In the lab, SiO2 (phase not stated) shows a band gap of 8.6 eV (bulk).
Q: What does DFT-PBE give for alpha-cristobalite SiO2?
A: The calculated bandgap is 5.5 eV.